Sc8RuCu2 in C2/m / r²SCAN+SOC / computed band gap Eg 0.00 eV
Sr2Pt4Zn3In in P-4m2 / DFT (r2SCAN) / DOS near EF (about ±0.4 eV) 0.339 states/eV per atom
Cu2GeS2Te in Imm2, point defect As(S), substitution level 1/10 / DFT-PBEsol / substitutional energy 1.15 eV
monoclinic ZnWO4, point defect Ir(Zn), substitution level 1/4 / DD-r²SCANH / computed energy gap between occupied and unoccupied states 0.000 eV
ordered Hg0.2Zn0.8S0.6Te0.4 (010) in Cm, film 4.1 angstroms in thickness / optPBE-vdW / EA 3.65 eV
KNaGdTaO5 in P4/nmm, point defect Se(O) (6-fold site), substitution level 1/20 / DFT-PBEsol / cell length a 5.660 Å / lattice constant c 8.623 Å / avg. dopant–NN distance 2.396 Å / relative change in volume per atom 5.686 %
Y6ZnGeN8 in P-42m, point defect V(N)^{0} (next to 1 Ge), 32-atom simulation cell / hybrid DFT (HSE06) (remark: doubtful) / computed largest energy gap near the Fermi level 0.594 eV
Hg2ZnS3 in Cmc21 / r²SCAN+D3(BJ) / E_f -0.52 eV/atom
RbSb2 (110) in C2/m, film 8.0 angstroms in thickness / MACE-MPA-0 (machine-learned potential) / E_surf 0.32 J/m²
In3Ga5Se6S2 in P3m1 / optB88-vdW / computed largest energy gap near the Fermi level 0.390 eV / computed energy gap between occupied and unoccupied states 0.390 eV
Y2CF2 (11-20) in P-3m1, film 7.3 angstroms in thickness / r²SCAN+D3(BJ) / E_vac − E_VBM 3.03 eV
Au3In4 in C2/m, neutral Au interstitial, 28-atom cell, Au-rich / r²SCAN+D3(BJ) (remark: doubtful: it includes the strain energy of another functional's geometry) / ΔEf 0.16 eV
ordered Ba1.5Sr0.5CaTcO6 in P-4 / MS1 / computed band gap Eg 0.00 eV
Sr2Cu6As5 in I4/mmm / PET-OMat-S (machine-learned potential) / mean atomic volume 18.3 Å^3/atom
YSeF in P4/nmm / DFT (r2SCAN) / computed largest energy gap near the Fermi level 1.475 eV / computed energy gap between occupied and unoccupied states 1.475 eV
MoPt3 in I4/mmm / DFT-PBEsol / E_f -0.29 eV/atom
Zr2Ni12Si7 in P-3, point defect As(Si) (6-fold site), substitution level 1/14 / HSEsol / DOS near EF (about ±0.4 eV) 0.350 states/eV per atom
MgLaZnIn2 (100) in I-4m2, film 6.7 angstroms in thickness / hybrid DFT (HSE06) (remark: doubtful: it includes the strain energy of another functional's geometry) / E_surf 1.01 J/m²
Cs2SbOF5 in I4mm, point defect Rb(Cs), substitution level 1/8 / DFT (r2SCAN) / substitutional energy 0.15 eV
Hf2TiSe2Te4, neutral Te vacancy (next to 1 Hf and 2 Ti) in a sheet, 27-atom cell / DFT (LDA) / WF 4.99 eV
AuBi2Sb in R-3m, (10-10) surface, 5.0 Å film / DFT-PBEsol / DOS near EF (about ±0.2 eV) 0.320 states/eV per atom
TiNbMo2 in Fm-3m / DFT (r2SCAN) / cell length a 6.378 Å / density 8.519 g cm⁻³ / average distance from each atom to its closest neighbor 2.762 Å / shortest interatomic distance 2.762 Å
A15 V3Co, point defect As(V), substitution level 1/24 / DFT (r2SCAN) / substitutional energy -0.18 eV
Ti2Au3 (100) in P4/nmm, film 6.7 angstroms in thickness / PBEsol+DMFT / max. long-lived d moment (PM state) 1.202 μ_B / maximum equal-time d-shell moment 1.953 μ_B / quasiparticle mass enhancement 1.794
Sn3PtS5Se3 in Pm, point defect P(S) (site 1 of 5), substitution level 1/10 / DFT-PBEsol (remark: doubtful) / total spin magnetic moment of the cell 0.257 μ_B / largest atomic spin magnetic moment 0.105 μ_B
ordered TaW0.5Mo0.5Se4 in P1, point defect W(Se)^{0} (site 5 of 8), 24-atom simulation cell / TM / DOS near EF (about ±0.4 eV) 0.333 states/eV per atom
TaNb2MoC2 in P3m1 / rev-vdW-DF2 / DOS near EF (about ±0.4 eV) 0.391 states/eV per atom
Ga5NPAs3 in Cm / HSEsol / computed Eg (direct) 0.549 eV
TiAuZn2 (110) in F-43m, film 6.6 angstroms in thickness / DFT (r2SCAN) / DOS near EF (about ±0.2 eV) 0.706 states/eV per atom
CuZrP2 (100) in P4/nmm, film 5.3 angstroms in thickness / BLYP / DOS near EF (about ±0.2 eV) 0.527 states/eV per atom
ordered W0.75Mo0.25S1.75Te0.25 in P3m1, point defect As(S) (site 2 of 7), substitution level 1/28 / rVV10 / cell length a 3.268 Å / lattice constant c 25.28 Å / average of the 3 shortest interatomic distances from the doping site 2.576 Å / relative change in volume per atom 0.162 %
orthorhombic perovskite BaTiO3, point defect Ir(Ti), 12.5% Ir doping / DFT-PBEsol / cell length a 3.963 Å / b 5.633 Å / lattice constant c 5.639 Å / average of the 6 shortest interatomic distances from the doping site 2.006 Å / relative change in volume per atom -0.779 %